{"formula": "Sc4ZrAg3", "sg": "P4/mmm", "case": "neutral Ag monovacancy (14-fold site), 32-atom cell", "xc": "r2SCAN+SOC", "density of states N(E) averaged over approximately E_F ± 0.4 eV [states/eV per atom]": 1.026}
{"formula": "Nb2MoAl", "sg": "Ama2", "xc": "BEEF-vdW", "density of states N(E) averaged over approximately E_F ± 0.4 eV [states/eV per atom]": 1.133}